Computed values

crystal, space group, system, functional, remark, result
orthorhombic Ir2AgZn3, #65, -, optB86b-vdW, doubtful: it includes the strain energy of another functional's geometry, enthalpy of formation -0.14 eV per atom
monoclinic K2LiScI3Br3, #8, -, PET-OMat-S (machine-learned potential), -, volume 34.7 Å3/atom
MgY2ScO, P4/mmm, -, PBEsol, -, bulk modulus K 78 GPa
hexagonal In3P2As, #186, -, LDA, -, enthalpy of formation -0.20 eV per atom
rhombohedral LuH2Cl, #166, -, r²SCAN+D3(BJ), -, hole eff. mass (directional harmonic avg.) 0.215 m_e
tetragonal TiMo7, #123, "-3% biaxial strain in (001), no Poisson relaxation", N12, -, density of states N(E) averaged over approximately EF ± 0.2 eV 0.495 states/eV per atom; strain energy 58.21 meV/atom; average in-plane stress (tensile positive) -20.99 GPa
orthorhombic Ti3MoSi2, #42, under uniaxial strain of +2% in the [010] direction, rVV10, -, volume 15.5 Å3/atom
Ti4S2Se5Te, P3m1, -, rVV10, -, elastic tensor component C33 42.59 GPa; elastic tensor component C44 12.30 GPa; Poisson's ratio (Voigt–Reuss–Hill average) 0.252